{"compound": "ZrSnAs2I2", "space_group": "P2/m", "system": "+2% biaxial strain in the (100) plane", "method": "PBE+D3(BJ)", "near-Fermi-level density of states (DOS, window half-width ≈ 0.2 eV) [states/eV per atom]": 0.624, "mean in-plane stress (negative in compression) [GPa]": 0.605}